First-principles data

## Cd2MnNbO6 (C2/m, monoclinic)
r2SCAN+U results
ΔE to next VB (same spin): 0.95 eV

## Sr2AlRuO6 (Fm-3m, cubic)
r²SCAN results
ΔE to next VB (same spin): 0.38 eV

## Ba3MnRu2O9 (P-3m1, trigonal)
r2SCAN+U results
ΔE to next VB (same spin): 0.03 eV

## MnSb4O12 (P1, triclinic)
r2SCAN+U results
ΔE to next VB (same spin): 0.00 eV

## La3TcO7 (Cmcm)
r²SCAN results
ΔE to next VB (same spin): 0.03 eV

## Tutton salt Cs2Mn(SeO4)2·6H2O
r2SCAN+U results
ΔE to next VB (same spin): 0.00 eV
energy separation between the spin-up and spin-down valence-band maxima: 1.67 eV

## Sr2Fe(BO3)2 (C2/m, monoclinic)
r2SCAN+U results
ΔE to next VB (same spin): 1.15 eV

## FeP4O11 (P-1, triclinic)
r2SCAN+U results
ΔE to next VB (same spin): 0.00 eV
energy separation between the spin-up and spin-down valence-band maxima: 0.07 eV